* Ir$_{3}$Si (No. 140): r2SCAN meta-GGA elastic constant C33 550.6 GPa, elastic constant C44 71.84 GPa, Poisson's ratio (Hill average) 0.350, longitudinal speed of sound in a polycrystal 5.086 km/s, transverse speed of sound in a polycrystal 2.440 km/s, elastic Debye temperature 340.6 K
* TiPtGe (P-6m2): DFT (PBEsol) elastic constant C33 253.2 GPa, elastic constant C44 71.61 GPa, Poisson's ratio (Hill average) 0.331, longitudinal speed of sound in a polycrystal 4.920 km/s, transverse speed of sound in a polycrystal 2.472 km/s, elastic Debye temperature 334.1 K